formula  symmetry  theory  result
Zn$_{2}$Te  Fm-3m, no. 225  r2SCAN+rVV10  width of the photon-energy range with indefinite permittivity 0.00 eV; C* 7; color coordinate L* 89; color coordinate a* -6; b* (yellowness/blueness) 4; lowest plasma energy ħω_p over all polarisations 5.08 eV
LiInSn4  P4/mmm  r2SCAN  width of the photon-energy range with indefinite permittivity 0.00 eV; C* 0.00; color coordinate L* 91; color coordinate a* 0.00; b* (yellowness/blueness) 0.00; lowest plasma energy ħω_p over all polarisations 3.78 eV
Pd$_{5}$Ca  P6/mmm, no. 191  r2SCAN  width of the photon-energy range with indefinite permittivity 0.00 eV; C* 5; color coordinate L* 83; color coordinate a* 0.00; b* (yellowness/blueness) 5; lowest plasma energy ħω_p over all polarisations 4.58 eV
zirconium silicon selenide  P4/nmm, no. 129  r2SCAN  width of the photon-energy range with indefinite permittivity 0.00 eV; C* 3; color coordinate L* 71; color coordinate a* -3; b* (yellowness/blueness) 1; lowest plasma energy ħω_p over all polarisations 1.17 eV
BiHgLi$_{6}$  R-3m, no. 166  r2SCAN+rVV10  width of the photon-energy range with indefinite permittivity 0.00 eV; C* 20; color coordinate L* 57; color coordinate a* 3; b* (yellowness/blueness) -20; lowest plasma energy ħω_p over all polarisations 4.87 eV
D023 MgAg3  I4/mmm  r2SCAN  width of the photon-energy range with indefinite permittivity 0.00 eV; C* 25; color coordinate L* 95; color coordinate a* -1; b* (yellowness/blueness) 25; lowest plasma energy ħω_p over all polarisations 6.29 eV
Mo$_{3}$Si$_{2}$  P4/mbm, no. 127  r2SCAN  width of the photon-energy range with indefinite permittivity 0.00 eV; C* 4; color coordinate L* 79; color coordinate a* 2; b* (yellowness/blueness) 3; lowest plasma energy ħω_p over all polarisations 4.53 eV
WC-type NbN  P-6m2  r2SCAN  width of the photon-energy range with indefinite permittivity 0.00 eV; C* 2; color coordinate L* 72; color coordinate a* 0.00; b* (yellowness/blueness) -2; fraction of incident solar radiation absorbed by a flat surface 57 %
Zn$_{3}$Pt$_{4}$Ge$_{5}$  P-43m, no. 215  r2SCAN  width of the photon-energy range with indefinite permittivity 0.00 eV; lowest plasma energy ħω_p over all polarisations 5.52 eV; reflectance contrast between polarisations at 633 nm 0 points
AlMg$_{3}$Sr$_{2}$  R-3m, no. 166  r2SCAN  width of the photon-energy range with indefinite permittivity 0.00 eV; C* 12; color coordinate L* 86; color coordinate a* 2; b* (yellowness/blueness) 12; lowest plasma energy ħω_p over all polarisations 4.03 eV
AlMo$_{2}$Nb  P4$_{2}$/mmc, no. 131  r2SCAN  width of the photon-energy range with indefinite permittivity 0.00 eV; C* 2; color coordinate L* 80; color coordinate a* 2; b* (yellowness/blueness) -1; lowest plasma energy ħω_p over all polarisations 2.74 eV
Li6Pt7Al16  R-3m  r2SCAN  width of the photon-energy range with indefinite permittivity 0.00 eV; C* 11; color coordinate L* 73; color coordinate a* 7; b* (yellowness/blueness) 8; lowest plasma energy ħω_p over all polarisations 3.49 eV
BiSnLi$_{2}$  P4/mmm, no. 123  r2SCAN+rVV10  width of the photon-energy range with indefinite permittivity 0.86 eV; C* 18; color coordinate L* 94; color coordinate a* -2; b* (yellowness/blueness) 18; lowest plasma energy ħω_p over all polarisations 6.17 eV
LuB$_{2}$C$_{2}$  P4/mbm, no. 127  r2SCAN+rVV10  width of the photon-energy range with indefinite permittivity 0.15 eV; C* 19; color coordinate L* 64; color coordinate a* 11; b* (yellowness/blueness) 16; lowest plasma energy ħω_p over all polarisations 5.31 eV
BiBa$_{2}$Sb$_{2}$  Immm, no. 71  r2SCAN  width of the photon-energy range with indefinite permittivity 0.41 eV; C* 2; color coordinate L* 74; color coordinate a* 2; b* (yellowness/blueness) -1; lowest plasma energy ħω_p over all polarisations 0.90 eV
Pt$_{5}$Ti$_{3}$  Ibam, no. 72  r2SCAN  width of the photon-energy range with indefinite permittivity 0.00 eV; C* 2; color coordinate L* 78; color coordinate a* 0.00; b* (yellowness/blueness) -2; lowest plasma energy ħω_p over all polarisations 2.28 eV
Sn$_{3}$RhBa  I4mm, no. 107  r2SCAN  width of the photon-energy range with indefinite permittivity 0.00 eV; C* 2; color coordinate L* 75; color coordinate a* -1; b* (yellowness/blueness) -2; lowest plasma energy ħω_p over all polarisations 3.46 eV
Ga$_{2}$Ca$_{4}$N$_{3}$H  P4mm, no. 99  r2SCAN+rVV10  width of the photon-energy range with indefinite permittivity 0.91 eV; C* 7; color coordinate L* 55; color coordinate a* 7; b* (yellowness/blueness) -1; lowest plasma energy ħω_p over all polarisations 0.22 eV
PbHg$_{2}$Pd$_{9}$  I4mm, no. 107  r2SCAN  width of the photon-energy range with indefinite permittivity 0.00 eV; C* 4; color coordinate L* 82; color coordinate a* 2; b* (yellowness/blueness) 3; lowest plasma energy ħω_p over all polarisations 3.31 eV
BiLiSb$_{2}$  P-3m1, no. 164  r2SCAN  width of the photon-energy range with indefinite permittivity 0.00 eV; C* 1; color coordinate L* 98; color coordinate a* 0.00; b* (yellowness/blueness) 1; lowest plasma energy ħω_p over all polarisations 9.26 eV
AuGa2  Fm-3m  r2SCAN  width of the photon-energy range with indefinite permittivity 0.00 eV; lowest plasma energy ħω_p over all polarisations 7.73 eV
SnPd$_{2}$Li  Fm-3m, no. 225  r2SCAN  width of the photon-energy range with indefinite permittivity 0.00 eV; C* 24; color coordinate L* 79; color coordinate a* 8; b* (yellowness/blueness) 22; lowest plasma energy ħω_p over all polarisations 7.63 eV
Sr2In  I4/mmm  r2SCAN  width of the photon-energy range with indefinite permittivity 0.00 eV; C* 20; color coordinate L* 82; color coordinate a* 2; b* (yellowness/blueness) 20; lowest plasma energy ħω_p over all polarisations 4.00 eV
InRh$_{2}$Lu  Fm-3m, no. 225  r2SCAN+rVV10  width of the photon-energy range with indefinite permittivity 0.00 eV; C* 10; color coordinate L* 71; color coordinate a* 10; b* (yellowness/blueness) -3; lowest plasma energy ħω_p over all polarisations 3.28 eV
K3Au5Cd2  Cmmm  r2SCAN  width of the photon-energy range with indefinite permittivity 0.00 eV; C* 6; color coordinate L* 72; color coordinate a* -5; b* (yellowness/blueness) -4; lowest plasma energy ħω_p over all polarisations 3.08 eV
TlLu$_{2}$C  P6$_{3}$/mmc, no. 194  r2SCAN  width of the photon-energy range with indefinite permittivity 0.36 eV; C* 11; color coordinate L* 76; color coordinate a* 1; b* (yellowness/blueness) 11; lowest plasma energy ħω_p over all polarisations 0.64 eV
In$_{3}$Mg$_{2}$Te$_{5}$  Immm, no. 71  r2SCAN+rVV10  width of the photon-energy range with indefinite permittivity 0.19 eV; C* 6; color coordinate L* 71; color coordinate a* -6; b* (yellowness/blueness) 0.00; lowest plasma energy ħω_p over all polarisations 2.77 eV
PtMo$_{2}$Mg  F-43m, no. 216  r2SCAN  width of the photon-energy range with indefinite permittivity 0.00 eV; C* 5; color coordinate L* 80; color coordinate a* -5; b* (yellowness/blueness) 2; lowest plasma energy ħω_p over all polarisations 2.39 eV
BiHgLi$_{2}$  Fm-3m, no. 225  r2SCAN+rVV10  width of the photon-energy range with indefinite permittivity 0.00 eV; C* 1; color coordinate L* 86; color coordinate a* 0.00; b* (yellowness/blueness) -1; lowest plasma energy ħω_p over all polarisations 6.60 eV
Mg2RhSi  F-43m  r2SCAN  width of the photon-energy range with indefinite permittivity 0.00 eV; C* 7; color coordinate L* 69; color coordinate a* -7; b* (yellowness/blueness) 2; lowest plasma energy ħω_p over all polarisations 5.71 eV
dihafnium sulfide  P6$_{3}$/mmc, no. 194  r2SCAN  width of the photon-energy range with indefinite permittivity 0.00 eV; C* 6; color coordinate L* 73; color coordinate a* 3; b* (yellowness/blueness) 5; lowest plasma energy ħω_p over all polarisations 2.45 eV
AlMoB MAB phase  -  r2SCAN  width of the photon-energy range with indefinite permittivity 0.04 eV; C* 5; color coordinate L* 73; color coordinate a* -1; b* (yellowness/blueness) -5; lowest plasma energy ħω_p over all polarisations 1.78 eV